Computed values

Task: estimate the DFT (PBE) result for Cs4TlNbBr12 [R-3m] (remark: doubtful).
Answer: conduction-band effective mass 2.43 m_0

Q: What does DFT (PBE) give for GeZrO4 [P-4m2]?
A: The conduction-band effective mass is 0.24 m_0.

Task: estimate the PBE+D3(BJ) result for chalcostibite copper antimony disulfide [Pnma] (+1.6% (001) biaxial strain, out-of-plane dimension fixed).
Answer: conduction-band effective mass 0.43 m_0

Q: What does DFT (PBEsol) give for Hf2TiO6 [Immm] (remark: doubtful)?
A: The conduction-band effective mass is 2.46 m_0.

Q: What does RPBE give for TaSbO5 [Amm2]?
A: The conduction-band effective mass is 0.48 m_0.

Q: What does DFT (PBE) give for Na3H6VO7 [R3]?
A: The conduction-band effective mass is 4.71 m_0.

Q: What does DFT-LDA give for MoSeTe [P-6m2] (+1.5% biaxial strain in the (0001) plane)?
A: The conduction-band effective mass is 0.66 m_0.

Q: What does LAK give for tin monoxide [Pmn21] (-3% (010) biaxial strain, out-of-plane dimension fixed)?
A: The conduction-band effective mass is 0.31 m_0.

Q: What does AM05 give for lithium tantalate [R-3c] (at a pressure of 4 GPa) (remark: doubtful)?
A: The conduction-band effective mass is 0.62 m_0.

Task: estimate the DFT (PBEsol) result for ScInS3 [Cm] (remark: doubtful).
Answer: conduction-band effective mass 0.55 m_0

Task: estimate the DFT (PBE) result for TiSi2C3 [P3m1] (uniaxially strained by +1% along [0001]) (remark: doubtful: the k-points may have missed a band edge, or a crossing of bands).
Answer: conduction-band effective mass 1.12 m_0

Q: What does DFT (r2SCAN) give for Y3Sc4N7 [C2/m] (remark: doubtful)?
A: The conduction-band effective mass is 0.23 m_0.

Q: What does r²SCAN+rVV10 give for a sheet of MnBiSbTe4 (remark: doubtful)?
A: The conduction-band effective mass is 0.24 m_0.

Q: What does RPBE give for Li6SbBi [R-3m] (biaxially strained by +1% in the (0001) plane)?
A: The conduction-band effective mass is 0.34 m_0.

Q: What does DFT (r2SCAN) give for Mg4HfTiSe8 [P2221] (remark: doubtful)?
A: The conduction-band effective mass is 1.21 m_0.

Task: estimate the WC result for ZrOS [F-43m].
Answer: conduction-band effective mass 0.46 m_0